Calculated properties

Task: estimate the HSE06 (partly with r2SCAN force constants) + T-matrix and Boltzmann transport result for the titanium interstitial in zincblende BAs (charge +1, 3 unpaired electrons, no free-carrier scattering) (remark: the same calculation in r2SCAN missed its lab check on dopants that give free carriers; leaves out scattering by the defect's spin or reorientation).
Answer: lattice thermal conductivity at 300 K (1e17 defects/cm³) 1560 W/(m K), lattice thermal conductivity at 300 K (1e18 defects/cm³) 1150 W/(m K), lattice thermal conductivity at 300 K (1e19 defects/cm³) 430 W/(m K), lattice thermal conductivity at 300 K (1e20 defects/cm³) 139 W/(m K) and lattice thermal conductivity at 300 K (1e21 defects/cm³) 58.0 W/(m K)

Task: estimate the HISS result for a pair made of a substitutional gallium impurity at the aluminum site and the hydrogen interstitial in α-Al2O3 (net spin 0 μB at charge +1 and 1 μB at charge 0, in a metastable form at charge +1) (remark: one charge is never the lowest (negative U); from an extrapolated curve; such values missed their lab check).
Answer: relaxation energy (charge 0, from the geometry of charge +1) 4.33 eV

Q: What does r²SCAN give for one sulfur atom introduced into the amorphous MoN structure (in one cell, at the most stable site, with nearby atoms Mo 2.39, Mo 2.44, Mo 2.52, Mo 2.54, Mo 2.60, N 2.73, Mo 2.77, Mo 2.90 Å away, without zero-point energy) (remark: not checked against measurements; a most stable site has a host atom moved to another place, and a lower one may have been missed; a learned potential made the glass)?
A: The solution energy at the most stable site (per atom, from triplet S2 gas) is -0.98 eV.

Q: What does r2SCAN on HSE06 geometries give for Sb on Hf's site in HfZrO4 (Pc) (polar orthorhombic phase, Hf and Zr in alternate (001) planes, charge 0, spin 1/2, about C1 symmetry, nucleus: Hf with 7 O at 2.06 to 2.26 Å, 3.69 Å from the atom with the most spin) (remark: this charge is never the stable one)?
A: The net spin on the atom (in its Voronoi cell) is 0.005 electrons.

Task: estimate the B2GP-PLYP-D3(BJ)//ωB97X-D3(BJ) result for the gas-phase dissociative electron attachment e⁻ + BMe2Ph → BMe2 + Ph⁻ (remark: not checked against measurements).
Answer: thermochemical threshold energy at 0 K 3.92 eV

Q: What does optB88-vdW//rev-vdW-DF2 give for the reaction dmap* → CH3N(CH3)CH2C(CH3)O* + H* on Al/Ni-terminated NiAl(110) precovered with 2.4 dmap per nm² (1.64 nm² cell, dmap: 1-dimethylamino-2-propoxide) (remark: the same calculation in rev-vdW-DF2 missed its lab check on clean surfaces' barriers; the layer rearranges into a higher form than its reference, and a lower one may exist; the layer has a lower arrangement that the search missed)?
A: The activation barrier from the adsorbed reactant is 1.09 eV.

Q: What does HSE give for a pair made of a substitutional fluorine impurity at the oxygen site and a substitutional titanium impurity at the hafnium site in hafnon (HfSiO4) (charge -1, spin 1, about Cs symmetry, nucleus: Ti with 7 O at 2.11 to 2.36 Å, part of the defect and with the most spin) (remark: transition-metal guests' couplings missed their lab check; the orbital term is left out, and may be large)?
A: The axial ⁴⁷Ti hyperfine coupling b (A∥ = a + 2b) is -4.99 MHz.

Task: estimate the rev-vdW-DF2 result for the reaction Al(C2H5)2Br* → Al(C2H5)Br* + C2H5* on Al-terminated D0₂₃-ZrAl3(110) (remark: this method puts whole depositions too far uphill).
Answer: reaction energy (each species adsorbed separately) -0.07 eV

Task: estimate the HSE result for a substitutional cadmium impurity at the silicon site in 4H-SiC (4H polytype, charge 0, spin 1, on the hexagonal site of Si, about Cs symmetry, nucleus: Si with 4 C at 1.86 to 1.89 Å, 1.86 Å from the atom with the most spin) (remark: the isotropic part lacks core polarization).
Answer: principal ²⁹Si hyperfine value (smallest in size) 9.71 MHz, principal ²⁹Si hyperfine value (middle in size) 11.1 MHz and principal ²⁹Si hyperfine value (largest in size) 11.7 MHz

Task: estimate the DD-PBE0 on HSE06 geometries result for Ba on Hf's site next to W on Hf's site in monoclinic HfO2 (P21/c) (charge +1, spin 1/2, about C1 symmetry) (remark: a lower, rearranged state exists).
Answer: net spin on all the Ba atoms 0.02 electrons, net spin on all the Hf atoms -0.03 electrons, net spin on all the O atoms 1.01 electrons and net spin on all the W atoms 0.00 electrons

Task: estimate the HSE06-D3(BJ)//r2SCAN+rVV10 result for the reaction O-SiI3* + NH3 → O-SiI2(NH2)* + HI (co-reactant's ligand exchange; following O-H* + SiI4 → O-SiI3* + HI; the grafted Si is bonded to one O of the surface) on α-cristobalite SiO2(101) with a single-silanol surface concentration of 4.9 × 10¹⁴ cm⁻² (1.63 nm² cell) (remark: r2SCAN+rVV10 missed its lab check on barriers).
Answer: activation barrier (from the adsorbed state) 0.67 eV, transition-state energy (relative to the separated reactants) -0.07 eV, reverse barrier (from an intermediate) 0.70 eV and overall barrier (largest rise from any state to a later one, desorption included) 0.81 eV

Q: What does r2SCAN+rVV10 give for the reaction Y-O + H2 → Y-H + H-O of one molecule with one Y-O bond in Y2O3 in the amorphous state (at one 2.28 Å bond picked for a low product, with the attacked Y bonded to 6 O, and the leaving O to 4 Y at angles of 89°, 100° and 134° to the bond, in the product) (remark: a learned potential made the glass; other bonds change too; the attacked bond doesn't fully break)?
A: The Bader charge of the attacked Y is 2.17 e, the Bader charge of the leaving O is -1.41 e, the Bader charge of the molecule's attacking H is -0.68 e and the Bader charge of the transferred H is 0.60 e.

Task: estimate the HSE06 on r2SCAN geometries result for an O atom (bonded to 4 Zn; 3.62 Å from the defect) at interstitial H (charge -1; as H on metal; nearest metals Zn at 1.7 Å, Zn at 2.0 Å, In at 2.0 Å, In at 2.8 Å and Zn at 3.3 Å) in amorphous indium zinc oxide with an atomic In:Zn ratio of 1:2 (remark: such values missed their lab check; a learned potential made the glass; it may ionize in a larger cell; usually not the lowest form at this charge).
Answer: quadrupole coupling C_Q of ¹⁷O 2.09 MHz

Task: estimate the r2SCAN + one-dimensional multiphonon theory with HSE06 coupling result for the tungsten interstitial in GaAs (net spin 2 μB at charge +2 and 1 μB at charge +1) (remark: from an extrapolated curve; other routes probably dominate; such values missed their lab check badly, and real capture can be far faster).
Answer: direct multiphonon capture cross-section at 300 K (electron capture at charge +2) 7.5e-22 cm²

Q: What does r2SCAN+rVV10 give for a freestanding (010)-oriented Hf0.5Zr0.5O2 thin film 6 cation layers thick, cut from the ferroelectric orthorhombic Pca2_1 phase (polar axis c, Hf and Zr in alternate planes, 2×1 cell, bare, doped with 2 Gd for Hf and 1 O vacancy per 53 Å² cell, dopants in the outermost cation layer) (remark: not checked against measurements)?
A: The solution energy (taking up bixbyite Gd2O3 and giving off monoclinic HfO2) is -0.200 eV per Gd and the change on doping in the vacuum-level step (face near the dopants minus far face) is -1.77 eV.

Task: estimate the r²SCAN result for a near-interface H_i at the GaN(0001)/HfO2 interface (1.3 Å into the amorphous HfO2 from interface 1, the Ga face, (0001), of GaN against HfO2, bonded to 1 O at charge +1, bonded to 2 Hf at charge -1, Fermi level at the VBM of GaN, against H2 molecules) (remark: one site in one model; includes a wider rearrangement of the stack; not converged with the cell's size; not checked against measurements).
Answer: formation energy (charge -1) 2.70 eV